First-principles data

SiH(CH₃)₂(ads) → Si(CH₃)₂(ads) + H(ads) on the Ni(111) surface / harmonic transition-state theory on rev-vdW-DF2 (remark: this method missed its lab check on barriers) / base-10 logarithm of the per-site reverse rate constant in s⁻¹ at 300 °C and unit coverages: 11.0
the reaction IrF* → Ir* + F* on Ir(211) precovered with 11.0 O per nm², 1.09 nm² cell / harmonic transition-state theory on optB88-vdW//rev-vdW-DF2 (remark: the same calculation in rev-vdW-DF2 missed its lab check on clean surfaces' barriers; the layer rearranges into a higher form than its reference, and a lower one may exist; an adsorbed state may be short-lived; the barrier may be too high, as the path starts above the reactants' lowest state; the search may have missed a lower arrangement of the layer) / base-10 logarithm of the per-site reverse rate constant in s⁻¹ at 300 °C and unit coverages: 10.4
SiCl₂I₂(ads) → SiClI₂(ads) + Cl(ads) on Si-terminated tetragonal MoSi₂(112) / harmonic transition-state theory on r2SCAN+rVV10//rev-vdW-DF2 (remark: the same calculation in rev-vdW-DF2 missed its lab check on barriers; the path may rise further; the barrier may be far too high, as the path may not begin at the reactant's lowest pose; only an estimate, as no saddle converged) / base-10 logarithm of the per-site reverse rate constant in s⁻¹ at 300 °C and unit coverages: -3.7 / log10 of the reactive sticking coefficient at 300 °C: -1.1
migration of one CH₃CH(CH₂)CH₃ group from surface-bound Al(CH₃CH(CH₂)CH₃)3Cl to surface-bound TaCl₄ to produce Al(CH₃CH(CH₂)CH₃)2Cl* and Ta(CH₃CH(CH₂)CH₃)Cl₄* on the Al-terminated Al₃Ta(110) slab / harmonic transition-state theory on rev-vdW-DF2 (remark: this method missed its lab check on barriers; a pose with a barely broken bond is lower; the surface itself rearranges) / base-10 logarithm of the per-site reverse rate constant in s⁻¹ at 300 °C and unit coverages: -2.1
the reaction NH3* → NH2* + H* on Ru(10-15) precovered with 5.9 C2H5 per nm², 1.35 nm² cell / harmonic transition-state theory on RPBE//rev-vdW-DF2 (remark: the layer rearranges into a lower form than its reference; the layer has a lower arrangement that the search missed; the layer rearranges into a higher form than its reference, and a lower one may exist; the search may have missed a lower arrangement of the layer) / base-10 logarithm of the per-site reverse rate constant in s⁻¹ at 300 °C and unit coverages: 1.1
surface reaction Si₂H₆_ads + F_ads → SiH₃SiH₂_ads + HF_ads on Ru/Si-terminated CsCl-structure RuSi(110) / harmonic transition-state theory on optB88-vdW//rev-vdW-DF2 (remark: the same calculation in rev-vdW-DF2 missed its lab check on barriers; a bond is so stretched that an adsorbate may be little more than its pieces) / base-10 logarithm of the per-site reverse rate constant in s⁻¹ at 300 °C and unit coverages: 8.4
the reaction Mo(C6H6)(NH3)* → Mo(NH3)* + C6H6* on Mo/N-terminated β-Mo2N(001) / harmonic transition-state theory on optB88-vdW//rev-vdW-DF2 (remark: the same calculation in rev-vdW-DF2 missed its lab check on barriers) / base-10 logarithm of the per-site reverse rate constant in s⁻¹ at 300 °C and unit coverages: 2.8
I abstraction from CuI* by Al(N(CH₃)₂)3* to produce Cu* and Al(N(CH₃)₂)3I* on the Al-terminated θ-CuAl₂(001) slab / harmonic transition-state theory on rev-vdW-DF2 (remark: this method missed its lab check on barriers; the surface itself rearranges; the saddle is only one stage's, and another may be higher; DFT didn't follow the whole path) / base-10 logarithm of the per-site reverse rate constant in s⁻¹ at 300 °C and unit coverages: 3.4